DFT results

Formula; Space group; Case; Theory; Remark; Result
monoclinic ZrO2; P21/c; Si on Zr's site, charge 0, C1 symmetry, atom: the defect's Si, with 4 O as neighbours; DFT (r2SCAN); the structure may be metastable in r2SCAN; "largest eigenvalue of the on-site force-constant matrix (all other atoms held fixed) 41.4 eV/Å²; on-site force constant along the intermediate principal axis (all other atoms fixed) 39.5 eV/Å²; minimum principal value of the onsite force-constant tensor Φii (all other atoms clamped) 27.2 eV/Å²"
cleavage of the Si–O bond by HF in water for the Si(OSiH3)F2-OSiH3 cluster model of SiO2; -; 1 further explicit water, etchant at 1 mol/L, associative path; PBE0-D3(BJ)/SMD//B3LYP-D4; this method missed its lab check; "Gibbs free energy of the reactant complex relative to the separated reactants at 25 °C 26.0 kJ mol⁻¹; G(first intermediate, adduct) − G(separated reactants) at 25 °C 53.0 kJ mol⁻¹; G(TS2) − G(separated reactants) for H transfer at 25 °C 54.7 kJ mol⁻¹; relative free energy at 25 °C of the adduct formed as the second intermediate, with the sum of the isolated reactants set to zero 37.0 kJ mol⁻¹; ΔG(TS3, Si–O cleavage) vs. separated reactants at 25 °C 43.1 kJ mol⁻¹; ΔG of the product complex vs. separated reactants (25 °C) 35.1 kJ mol⁻¹"
graphite(0001); -; one impact of a neutral 48 eV Ar atom, incident along the normal, aimed at a point 0.1 Å from the highest C atom, on a line that passes 0.10 Å from C at the top and 1.36 Å from C at the top, slab at 0 K, depths below the host's highest atom, negative above it; r2SCAN molecular dynamics; one trajectory, not a mean; "projectile dNN (t = 0.9 fs) 3.42 Å; projectile dNN (t = 5.1 fs) 2.77 Å; projectile dNN (t = 9.4 fs) 2.14 Å; projectile dNN (t = 14 fs) 1.56 Å; projectile dNN (t = 18.3 fs) 1.27 Å; projectile dNN (t = 20.5 fs) 1.34 Å"
Mo(110), with half a layer of O in threefold hollows (2×1); -; "surface Mo atom (bonded to O and 10 Mo, and to O of the adsorbate; 1.2 Å below the adsorbate-free surface's top heavy atom; one of 2 alike) beside reacted Si(OEt)4 (split into C6H15O3Si (on Mo and O) and C2H5O (on Mo)), coverage 0.89 per nm²"; r2SCAN+rVV10; other products may be lower; "r(Mo-O) 2.04 Å; minimum Mo–Mo bond length 2.59 Å; maximum bond distance r_max(Mo–Mo) 3.14 Å; bond length between surface Mo and adsorbate O 2.11 Å"
Si dangling bond (backed by one Ge, one O and one Si) with added O near the interface of HfO2/SiO2 on Si0.75Ge0.25(001) strained to Si; -; 0.6 Å into the Si0.75Ge0.25 from interface 1, the upper (001) face of Si0.75Ge0.25 against SiO2; HISS; "one site in one model; shallow levels aren't counted; a lower structure may be missing; the passivant also bonds to other atoms; the defect moves or rebonds away from this site"; "lowest-energy charge state with the Fermi level at the Si0.75Ge0.25 valence band edge 1 e; stable charge q at the Si0.75Ge0.25 conduction-band edge Fermi level position -1 e"
amorphous mixed oxide of indium, gallium and zinc in the atomic proportions 1:4:1; -; "O atom (bonded to 1 In, 1 Ga and 1 Zn; 3.64 Å from the defect) at interstitial H (charge +1; as a hydroxyl; nearest metals Ga at 2.4 Å, Ga at 2.6 Å, In at 2.6 Å, Ga at 2.8 Å and Ga at 2.9 Å)"; LAK on r2SCAN geometries; "such values missed their lab check; a learned potential made the glass; includes a lasting rearrangement of the glass"; ¹⁷O quadrupole coupling C_Q (eQV_zz/h) 3.63 MHz
gas-phase dissociative ionization e⁻ + SnMe3(OPh) → SnMe3⁺ + OPh + 2 e⁻; -; -; r2SCAN-D4//ωB97X-D3(BJ); not checked against measurements; thermochemical reaction threshold ΔE(0 K) 9.15 eV
MgNiGe; Pnma; -; LAK; not checked against measurements; "ballistic conductance per unit area across the (111) plane 0.579 ×10¹⁵ S/m²; orientation-averaged ballistic conductance per unit area 0.526 ×10¹⁵ S/m²"
gas-phase dissociative electron attachment e⁻ + Mg(OEt)2 → Mg(OEt) + OEt⁻; -; -; B2GP-PLYP-D3(BJ)//ωB97X-D3(BJ); not checked against measurements; thermochemical reaction threshold ΔE(0 K) 2.41 eV
hydroxylated α-Al2O3(0001) slab carrying 15.3 bridging OH groups per square nanometer of surface; -; "C atom (in C5H5Ru; bonded to H, 2 C and Ru; one of 5 alike) of the adsorbed product of the step O-H* + RuCp2 → O-Ru(C5H5)* + CpH, coverage 0.73 per nm²"; r2SCAN ΔSCF on r2SCAN+rVV10 geometries; "its lab check passed, but had no case like this; the product may have lower forms"; BE(C 1s) relative to E_vac of the surface prior to adsorption (single-line experimental calibration) 288.65 eV
Sb impurity at the Σ9 (221)[1-10] symmetric tilt grain boundary in face-centered cubic Cu; -; substituting for Cu 1.6 Å from the boundary plane, one solute atom per 0.77 nm²; DFT (r2SCAN); this method missed its lab check; E_seg relative to a substitutional site in bulk Cu (negative if bound) -0.39 eV
amorphous mixed oxide of indium, gallium and zinc in the atomic proportions 1:3:2; -; "Ga atom (bonded to 4 O; 2.49 Å from the defect) at interstitial H (charge +1; as a hydroxyl; nearest metals Ga at 2.4 Å, Ga at 2.5 Å, Ga at 2.5 Å, Ga at 2.7 Å and In at 3.2 Å)"; DFT (r2SCAN); "not checked against measurements; a learned potential made the glass; without the cell's charged background, about 0.2 eV higher per unit of positive charge; with the core hole its sign may differ"; "initial-state Ga 1s core-level shift (CLS) from the mean Ga binding energy in the defect-free film 0.09 eV; Ga 1s binding energy shift without final-state effects, relative to the same atom in the absence of the defect 0.16 eV"
amorphous SiO2 slab terminated with OH at an areal density of 4.1 nm⁻²; -; "etch step (*O)Si(OH)3 + H2O(g) → *OH + Si(OH)4(g) (H2O breaking the last Si-O back bond; once the site has reacted with 2 H2O), at the Si that starts bonded to O at 1.62, O at 1.63, O at 1.63 and O at 1.63 Å, whose 1.63 Å bond breaks, 1.45 nm² cell"; RPBE//r2SCAN+rVV10; "not checked against measurements; one patch of a glass that a learned potential made; one site of one small amorphous model; the surface is metastable, as it has a lower form"; "ΔE_ads prior to reaction (< 0 when bound) -0.29 eV; overall reaction energy (isolated reactants to isolated products) 0.09 eV; ΔE (separated reactants → adsorbed products) 0.59 eV; desorption energy of the gas-phase product -0.50 eV"
bare amorphous InGaZnO4; -; O atom (bonded to Mo, and to Ga of the surface) of intact adsorbed MoO2Cl2, coverage 0.86 per nm²; PBEsol ΔSCF on r2SCAN+rVV10 geometries; "its lab check passed, but had no case like this; one small patch, and a learned potential made the glass; partly dissociated, with a bond stretched by over 18%; at best metastable, as a reacted form is lower; less sure, as electrons probably drifted into a level that the hole pulls down"; "BE(O 1s) relative to E_vac of the surface prior to adsorption (single-line experimental calibration) 537.17 eV; O 1s core-level shift with respect to the substrate line 1.08 eV"
GaMe3 adsorbed on bare bixbyite In2O3(111); -; coverage 0.56 per nm², reacted: split into GaC2H6 (on O) and CH3 (on O), 1 Ga-C bond opened; r2SCAN+rVV10; "not checked against measurements; electrons probably enter the slab's conduction band, so it's sensitive to the cell and method; other products may be lower"; E_ads for reactive adsorption from the gas phase (negative if exothermic) -2.08 eV
chlorine-passivated germanium (111) surface; -; reaction SiH2(g) + Cl* → SiH2Cl* (insertion in a surface bond) at a surface Ge atom, 1.25 nm² cell; RPBE//r2SCAN+rVV10; "not checked against measurements; a barrierless path may exist; a structure isn't fully relaxed; other bonds change too; the products lie above the transition state; the saddle covers only part of the step"; relative energy of the transition state (zero = separated reactants) -1.48 eV
the gas-phase ion-pair formation e⁻ + (CH2SiH3)2 → SiH3CH2CH2SiH2⁺ + H⁻ + e⁻; -; parent molecule: 1,4-disilabutane; B2GP-PLYP-D3(BJ)//ωB97X-D3(BJ); not checked against measurements; thermochemical reaction threshold ΔE(0 K) 9.53 eV
gaseous InMe2(dmae); -; name: (2-dimethylaminoethoxo)dimethylindium; ωB97X-D3(BJ); -; zero-point vibrational energy 5.905 eV
the gas-phase reaction MoOF2 → MoOF + F; -; -; RPBE//PBE0-D3(BJ); -; 298 K enthalpy of reaction 537.6 kJ mol⁻¹
freestanding (-101)-oriented monoclinic HfO2 (P21/c) thin film with a thickness of 8 cation layers; -; with 3 × (O replaced by NH) on each face per 35 Å² cell; LDA on r2SCAN+rVV10 geometries; not checked against measurements; "γ_surf (mean of both faces, relative to the crystal and free NH3 and H2O at 0 K) 2.91 J/m^2; formation energy relative to bulk monoclinic P21/c and gas-phase NH3 and H2O at 0 K 786.6 meV per cation; formation energy per NH replacing one O of the pristine slab, using NH3 and producing H2O (negative if favorable) 0.861 eV"
isolated neutral Li–As diatomic system; -; lowest electronic state found, classical scattering by the repulsive part of the potential, by centre-of-mass energy; scalar-relativistic PBE0; not checked against measurements; "transport cross-section σtr at E = 100 eV 1.69 Å²; transport cross-section σtr at E = 300 eV 0.872 Å²; transport cross-section σtr at E = 1000 eV 0.345 Å²; transport cross-section σtr at E = 3000 eV 0.130 Å²"
TiN(100) clean surface; -; reaction RuO4 → RuO3* + O* (dissociative adsorption), 1.16 nm² cell; RPBE//r2SCAN+rVV10; not checked against measurements; reaction energy for the lowest-energy site found, from separated reactants to product -5.41 eV
anatase-structured TiO2–HfO2 ordered as a (001) superlattice; -; 1 and 1 cation planes in turn, stress-free, space group C2, the ideal anatase cell's axes a ≤ b; r2SCAN+rVV10; "not checked against measurements; the cell is polar, so this may be a frozen ferroelectric's response"; ionic polarization calculated from formal charges 9.9 μC/cm²
the gas-phase ion-pair formation e⁻ + HfH(NMe2) → HfH⁺ + NMe2⁻ + e⁻; -; -; B2GP-PLYP-D3(BJ)//ωB97X-D3(BJ); "not checked against measurements; the spin-orbit correction may lower a closed shell slightly too much"; thermochemical reaction threshold ΔE(0 K) 10.51 eV
aqueous Si(OH)3-SiH3 + H2O reaction assisted by NH3 (Si–Si cleavage in a cluster model of silicon); -; 3 further explicit waters, etchant at 1 mol/L, associative path; DLPNO-CCSD(T)/CBS//B3LYP-D4 plus ωB97M-V/SMD solvation; this method missed its lab check; ΔG of the product complex vs. separated reactants (25 °C) -85.3 kJ mol⁻¹
dissociation of adsorbed CH2NH2 into CHNH2* and H* on Si-terminated t-WSi2(112) (tetragonal); -; -; harmonic transition-state theory on RPBE//rev-vdW-DF2; "the surface itself rearranges; the barrier may be too low, as DFT didn't follow the whole path"; log10 of the reverse rate constant in s⁻¹ at 300 °C, per site at unit coverages 5.7
F_O in amorphous In-Ga-Zn-O (In:Ga:Zn = 2:1:1); -; at an O site originally bonded to Zn at 1.98 Å, In at 2.07 Å, In at 2.15 Å, In at 2.28 Å; DD-PBE0; "a learned potential made the glass; not checked against measurements; one site in one model"; trap depth Ec − Et (+/-) -0.16 eV
bare Ru(0001); -; "band of the bend of CH bonded to two C and Ru (mixed with the C-C stretch of CH bonded to two C and Ru; the 2nd highest in wavenumber of 7 such; one mode per cell) at the reacting site after the step aniline → NHPh* + H* (aniline dissociates at a bond to H), 1.0 nm² cell"; r2SCAN+rVV10; "not checked against measurements; the product may have lower forms"; IR intensity per cell with the field normal to the surface 0.1 km/mol
gaseous BCl2(Me-amd); -; Me-amd: N,N'-dimethylacetamidinato; PBE0-D3(BJ); -; "B-Cl bond length (central atom to ligand) 1.819 Å; shortest center-to-ligand B-N distance 1.567 Å; longest boron-nitrogen distance from centre to ligand 1.570 Å; q_IAO of the central B 0.25 e; Q_Bader of the central B 2.13 e"
freestanding (111)-oriented monoclinic Hf0.5Zr0.5O2 (P21/c) thin film with a thickness of 5 cation layers; -; Hf and Zr in alternate planes, with 4 × (O replaced by 2 F) on each face per 49 Å² cell; LDA on r2SCAN+rVV10 geometries; not checked against measurements; "γ_surf (mean of both faces, relative to the crystal and free HF and H2O at 0 K) -0.84 J/m^2; formation energy relative to bulk monoclinic P21/c and gas-phase HF and H2O at 0 K -255.8 meV per cation; reaction energy relative to the bare film per O replaced by 2 F, consuming HF and releasing H2O (negative if favorable) -1.846 eV; magnitude of the vacuum-level step across the film 0.18 eV"
In-Ga-O in the amorphous phase (In:Ga at. ratio 1:5); -; In atom (bonded to 6 O at 2.10 to 2.32 Å), defect-free, quenched sample 2; r2SCAN with semicore states; "such values missed their lab check, which had only other elements; a learned potential made the glass"; QCC C_Q for In-115 229 MHz
clean Si0.5Ge0.5(100)-p(2×2) with buckled dimers; -; "Mo atom (in ClMoO2; bonded to 2 O and Cl, and to Ge of the surface) of reacted MoO2Cl2 (split into ClMoO2 (on Ge and Si) and Cl (on Si)), coverage 0.82 per nm²"; r2SCAN ΔSCF on r2SCAN+rVV10 geometries; "its lab check passed, but had no case like this; one random arrangement of the alloy; its calibration, in a metal, may not carry over; other products may be lower; less sure, as electrons probably drifted into a level that the hole pulls down; less sure for a transition metal in a compound"; BE(Mo 3d5/2) relative to E_vac of the surface prior to adsorption (single-line experimental calibration) 235.13 eV